Computed values

[transition-state theory on rev-vdW-DF2//r²SCAN+rVV10] TiN(111), with a full layer of NH in the places of the next N, reaction Ru(tmm)(CO)3 → Ru(tmm)(CO)2* + CO (Ru(tmm)(CO)3 = tricarbonyl(trimethylenemethane)ruthenium), 0.93 nm² cell, gas at 10 Pa (remark: this method missed its lab check on sticking probabilities; a product has no bond to the surface, and might desorb): log10(k_rev/s⁻¹) at 250 °C = 9.3
[transition-state theory on HSE06-D3(BJ)//r²SCAN+rVV10] a-HfO2 (6.7 OH/nm²), reaction [C2H5O]* + Hf(NEtMe)4 → NEtMe* + [C2H5O]Hf(NEtMe)3 (Hf(NEtMe)4 = tetrakis(ethylmethylamido)hafnium) at a full inhibitor layer of ethanol (bound by EtOH + OH* → C2H5O* + H2O; 5.9 per nm²), less one molecule per cell,, 1.19 nm² cell, gas at 10 Pa (remark: not checked against measurements; from a constrained structure, not a true saddle; one patch of a glass that a learned potential made; with estimated vibrations): log10(k_rev/s⁻¹) at 250 °C = -3.7, log10 γ (γ = reaction probability per collision) at 250 °C = -20.3
[transition-state theory on rev-vdW-DF2//r²SCAN+rVV10] bare W(110) slab, reaction HfCp2Cl2 → Hf(C5H5)2Cl* + Cl* (HfCp2Cl2 = dichlorobis(cyclopentadienyl)hafnium) at a full inhibitor layer of butanethiol (bound by BuSH → C4H9S* + ½ H2; 6.1 per nm²), less one molecule per cell,, 1.48 nm² cell, gas at 10 Pa (remark: not checked against measurements; a product has no bond to the surface, and might desorb; from a constrained structure, not a true saddle; its electronic state is in doubt; the reference layer relaxed to a lower form; with estimated vibrations): log10(k_rev/s⁻¹) at 250 °C = 9.0